When gamma-SnF2 (P41212) is calculated with r2SCAN, the ion-clamped dielectric constant is 3.23, the ionic contribution to the dielectric constant is 10.2, the refractive index is 1.80, the Δn is 0.013, the optical reflectivity at photon energies below E_g is 0.081 and the electronic polarizability volume is 5.59 Å³ per formula unit. When rhombohedral CaLaAsS (R3m) is calculated with r2SCAN and r2SCAN+rVV10, the ion-clamped dielectric constant is 8.05, the ionic contribution to the dielectric constant is 11.6, the refractive index is 2.84, the Δn is 0.213, the optical reflectivity at photon energies below E_g is 0.229 and the electronic polarizability volume is 17.8 Å³ per formula unit. We ran HSE06 on tetragonal Bi₄Ti₃O₁₂ and found that its ion-clamped dielectric constant is 6.36, its refractive index is 2.52, its Δn is 0.121, its optical reflectivity at photon energies below E_g is 0.187 and its electronic polarizability volume is 36.4 Å³ per formula unit. Experimentally, Bi4Ti3O12 (phase not stated) has a refractive index of 2.6725 (at 589 nm). We ran HSE06 on tetragonal Sr₂Fe₂OSe₂F₂ (I4/mmm) and found that its ion-clamped dielectric constant is 4.67, its refractive index is 2.16, its Δn is 0.252, its optical reflectivity at photon energies below E_g is 0.135 and its electronic polarizability volume is 20.4 Å³ per formula unit. When tetragonal C₉H₂₀Br₅N (I4̄) is calculated with HSE06, the ion-clamped dielectric constant is 2.99, the refractive index is 1.73, the Δn is 0.041, the optical reflectivity at photon energies below E_g is 0.072 and the electronic polarizability volume is 38.0 Å³ per formula unit. We ran HSE06 on triclinic Ca₄TiSn₃Si₄O₂₀ (P1̄) and found that its ion-clamped dielectric constant is 3.25, its refractive index is 1.80, its Δn is 0.051, its optical reflectivity at photon energies below E_g is 0.082 and its electronic polarizability volume is 39.5 Å³ per formula unit. When trigonal AgInP₂Se₆ (P3̄1c) is calculated with HSE06, the ion-clamped dielectric constant is 7.30, the refractive index is 2.70, the Δn is 0.504, the optical reflectivity at photon energies below E_g is 0.211 and the electronic polarizability volume is 39.6 Å³ per formula unit. We ran r2SCAN on Rb2HfF6 (P-3m1) and found that its ion-clamped dielectric constant is 2.13, its ionic contribution to the dielectric constant is 5.42, its refractive index is 1.46, its Δn is 0.017, its optical reflectivity at photon energies below E_g is 0.035 and its electronic polarizability volume is 10.1 Å³ per formula unit.